1. bare rutile TiO2(110), ordered monolayer of the carboxylic acid C5H10O2 (R-COOH → RCOO* + H*, R = butyl, H* on a surface anion): optB88-vdW on rev-vdW-DF2 geometries (remark: not checked against measurements; sensitive to the slab's thickness; a small difference, which magnifies errors; at one density or more, not every molecule is bonded to the surface; at one density or more, protons moved, so the layer isn't quite the equation's product) differential reaction energy per molecule from 3.49 to 5.23 molecules/nm² (negative = favorable) -1.2 eV
2. (111) face of bare palladium, ordered monolayer of the phosphonic acid C10H6F17O3P (R-PO(OH)2 → RPO3H* + ½ H2, R = 1H,1H,2H,2H-perfluorodecyl): BEEF-vdW on rev-vdW-DF2 geometries (remark: not checked against measurements; r2SCAN+rVV10's magnetism here may be an artefact; a small difference, which magnifies errors) differential reaction energy per molecule from 3.05 to 3.81 molecules/nm² (negative = favorable) -0.8 eV
3. bare Ir(111), ordered monolayer of the alkyne C8H6 (R-C≡CH → RCC* + ½ H2, R = phenyl): r²SCAN+rVV10 on rev-vdW-DF2 geometries (remark: not checked against measurements; a thicker slab probably binds a little more strongly; a small difference, which magnifies errors) differential reaction energy per molecule from 3.93 to 4.49 molecules/nm² (negative = favorable) -1.6 eV, differential reaction energy per molecule from 4.49 to 5.24 molecules/nm² (negative = favorable) -1.1 eV
4. clean AlN(10-10) surface, ordered monolayer of the carboxylic acid C12H24O2 (R-COOH → RCOO* + H*, R = undecyl, H* on a surface anion): rev-vdW-DF2 (remark: not checked against measurements; a small difference, which magnifies errors) differential reaction energy per molecule from 2.59 to 3.24 molecules/nm² (negative = favorable) -5.6 eV, differential reaction energy per molecule from 3.24 to 4.32 molecules/nm² (negative = favorable) -3.1 eV